HgPbO₃ [R32] ((0001) biaxial strain, ε = -1%) was studied in DFT (r2SCAN), where its theoretical band-gap energy equals 0.00 eV.
Within DFT (LDA), KNi₂PBr [I4mm] (under 2 GPa pressure) is found to have a theoretical band-gap energy of 0.00 eV.